Ba5SrC12O12N12 (R32) by r2SCAN+rVV10 -> net spin moment 0.00 μB/atom
Hf2AuSb3 (P-4m2) by PBEsol with the coupling to phonons -> γ 11.39 mJ/(mol K²)
Ba2Ag2I (R-3m) by r2SCAN+rVV10, for the best-conducting or the mean polarisation -> lowest plasmon energy for the most conductive or the average polarisation 8.59 eV
CuSeCl7 (P1) by r2SCAN+rVV10 -> computed band-gap energy 0.69 eV